DFT results

Crystal	Symmetry	Method	Calculated band gap [eV]
calcium copper titanium oxide Ca16CuTi15O48	#2	r2SCANh	1.16
InAsO4 (indium arsenate)	#60	DD-r2SCANH with spin-orbit coupling	4.78